Computed values

| formula | symmetry | system | method | remark | result |
|---|---|---|---|---|---|
| gaseous SiFBrI | - | name: bromofluoroiodosilyl radical | binary-encounter-Bethe (BEB) theory on Hartree-Fock orbitals with an ωB97M-V threshold | this method missed its lab check | peak value of the total electron ionisation cross-section Q_ion 12.2 Å² |
| CH₂CHCH* dissociation to CHCHCH* and H* on C54-phase TiSi₂(131) with mixed Si/Ti termination (indexed with a < b < c) | - | - | RPBE//rev-vdW-DF2 | not checked against measurements | energy change of the surface reaction, each species adsorbed on its own 0.28 eV |
| gas-phase dissociative electron attachment e⁻ + BMe2(hfac) → BMe2⁻ + hfac | - | hfac: hexafluoroacetylacetonato | r2SCAN-D4//ωB97X-D3(BJ) | not checked against measurements | thermodynamic threshold energy at 0 K 5.56 eV |
| amorphous GaZnO_x (Ga/Zn = 5/1) | - | Ga atom (neighbours O at 1.75, 1.81, 1.96 and 2.07 Å; nearest metal Ga at 3.02 Å; 2.22 Å from the defect) at an O vacancy (charge +2; the missing O was bonded to 2 Ga and 2 Zn; nearest metals Ga at 2.2 Å, Ga at 2.4 Å, Zn at 2.5 Å, Zn at 2.8 Å and Ga at 3.4 Å) | LAK on r2SCAN geometries | such values missed their lab check; a learned potential made the glass | nuclear quadrupole coupling constant C_Q of ⁷¹Ga -43.2 MHz; EFG asymmetry parameter η 0.77 |
| InAs | F-43m | in shear on (111) along [1-10], other stresses relaxed | RPBE | - | true (Cauchy) shear stress when sheared by 1.4% 0.28 GPa; true (Cauchy) shear stress when sheared by 3.5% 0.69 GPa; true (Cauchy) shear stress when sheared by 7% 1.35 GPa; true (Cauchy) shear stress when sheared by 10.5% 1.96 GPa; true (Cauchy) shear stress when sheared by 14% 2.50 GPa; true (Cauchy) shear stress when sheared by 17.5% 2.96 GPa |
| β-phase Si₃N₄ (0001) surface with areal densities of 6.0 NH₂/nm² and 6.0 NH/nm² | - | band of the antisymmetric C-H stretch of CH3 bonded to N (the higher in wavenumber of 2 such; one mode per cell) at the reacting site before the step N-Hf(NH2)(NEtMe)2* + NH3 → N-Hf(NH2)2(NEtMe)* + HNEtMe (earlier: Hf(NEtMe)4 binds at N-H and loses NEtMe as HNEtMe, then NH3 replaces the grafted group's NEtMe with NH2, releasing HNEtMe), A_cell = 1.5 nm² | rev-vdW-DF2 | not checked against measurements | absolute IR intensity A per cell (E-field perpendicular to the surface) 0.1 km/mol |
| reaction Ru(EtCp)2* → Ru(cyclo[C(CHCH3)CHCHCHCH])(EtCp)* + H* on Al-terminated RuAl(100) precovered with 1.9 CH3CH(CH2)CH3 per nm² | - | lateral cell area: 1.61 nm² | RPBE//rev-vdW-DF2 | - | transition-state energy relative to that on the clean surface, both referenced to the gas phase 0.03 eV |
| alpha-Al2O3 | R-3c | Mg on Al's site next to Zr on Al's site, charge +1, spin 1/2, about C1 symmetry, nucleus: O with 4 Al at 1.89 to 2.07 Å, 2.37 Å from the atom with the most spin | HSE06 hybrid DFT | - | integrated p spin density inside the atomic PAW sphere 0.257 electrons |
| C-type yttrium(III) oxide | - | substitutional As impurity at the Y site (AsY), lattice site of multiplicity 8 and Wyckoff letter a, bonded to 6 O, bond lengths averaging 2.28 Å | HSE06 hybrid DFT | this charge state isn't settled | nearest-neighbour As–O distance, charge state -4 2.16 Å; displacement of As from the lattice site in charge state -4 1.27 Å |
| process TiCl₃(NSi₂H₆)(g) + e⁻ → TiCl₂(NSi₂H₆)⁺(g, rearranged) + Cl(g) + 2e⁻ | - | - | CCSD(T)//ωB97X-D3(BJ) | not checked against measurements; some of this molecule's thresholds have a large triples correction | thermodynamic threshold energy at 0 K 11.39 eV |
| hydroxyl-covered monoclinic HfO₂(1̄11) with OH densities of 2.3 nm⁻² (terminal) and 2.3 nm⁻² (bridging) | - | C atom (in C10H14IrO4; bonded to 3 H and C; one of 4 alike) of the adsorbed product of the step O-H* + Ir(acac)3 → O-Ir(acac)2* + Hacac, adsorbed at an areal density of 0.76/nm² | r2SCAN ΔSCF on r2SCAN+rVV10 geometries | its lab check passed, but had no case like this; the product may have lower forms | binding energy Eb of the carbon 1s level with respect to the vacuum level of the surface without adsorbates (calibrated to one measured line) 290.16 eV |
| 4H-carborundum | P6₃mc | C-on-Si antisite defect neighboring a substitutional Ti impurity at the Si site (CSi–TiSi), 4H polytype, charge -1, spin 1/2, on the quasi-cubic site of Si and the quasi-cubic site of Si, about C1 symmetry, nucleus: Si with 4 C at 1.84 to 1.90 Å, 3.17 Å from the atom with the most spin | DD-PBE0 on HSE06 geometries | - | N↑ − N↓ in the atom's Voronoi cell 0.008 electrons |
| wurtzite AlN | P63mc | Y on Al's site next to Zr on Al's site, charge -1, spin 1, about Cs symmetry, nucleus: Al with 4 N at 1.83 to 1.90 Å, 3.2 Å from the atom with the most spin, mean of 2 alike | PBEsol on HSE06 geometries | sensitive to the k-mesh | N↑ − N↓ in the atom's Voronoi cell 0.016 electrons |
| a single Mo adatom on Ti(0001) under 3% of biaxial tension | - | - | transition-state theory on RPBE with PBEsol's prefactor | not checked against measurements; functionals disagree on its spin; only a scale, as the barrier is under 3 kT | jump rate per path along the easiest diffusion direction at 400 °C 1.4e+11 s⁻¹ |
| initially bare ZrN(100) after substitution of 7.2 N/nm² by O | - | removal of one surface atom as ZrO2(g), A = 0.84 nm² per surface cell | rev-vdW-DF2//r2SCAN+rVV10 | not checked against measurements; an upper bound | removal energy at the easiest site found, with any ligands taken from the surface 8.15 eV |
| rutile SnO2 | P42/mnm | Co on Sn's site, charge 0, spin 1/2, about D2h symmetry, nucleus: Co with 6 O at 1.91 to 1.93 Å, part of the defect and with the most spin | HSE06 hybrid DFT | not checked against measurements | quadrupolar coupling constant CQ of ⁵⁹Co -132 MHz; EFG asymmetry parameter η 0.18 |